Computed values

PBEsol gives B$_2$CoFePd$_2$ (Fmm2) a formation energy of -0.1 eV/atom.
PET-OMat-S (machine-learned potential) predicts that trigonal Mo3ReS6Se2 (P3m1, #156) (remark: doubtful: it includes the strain energy of another functional's geometry) has a formation energy of -0.7 eV/atom.
RPBE gives ordered Sn$_{0.5}$Si$_{0.5}$Se$_2$ (C2) (remark: doubtful: it includes the strain energy of another functional's geometry) a formation energy of -0.2 eV/atom.
r²SCAN+D3(BJ) gives AlBr$_4$Cu (Cmmm) (remark: doubtful: it includes the strain energy of another functional's geometry) a formation energy of -1.0 eV/atom.
PET-MAD-S 1.6 (machine-learned potential) gives LaPd2Sb2 (P4/nmm) a formation energy of -0.9 eV/atom.
PBE predicts that Ta2WGeSi4 (Pmm2) has a formation energy of 0.0 eV/atom.
LDA gives InMoS$_8$SiY (I$\bar{4}$m2) (remark: doubtful: it includes the strain energy of another functional's geometry) a formation energy of -0.7 eV/atom.
PBE predicts that trigonal AlGaIn2P4 (P3m1) has a formation energy of -0.3 eV/atom.